DFT results

## InGaZnO4 quenched into the amorphous state at 270 K ps⁻¹, Ga atom (bonded to 4 O; 3.44 Å from the defect) at interstitial H (charge +1; as a hydroxyl; nearest metals Zn at 2.6 Å, Zn at 2.6 Å, Zn at 2.7 Å, In at 2.9 Å and Ga at 3.1 Å)
HSE06 on r2SCAN geometries results
remark: such values missed their lab check; a learned potential made the glass
C_Q (e²qQ/h) of ⁷¹Ga: 31.1 MHz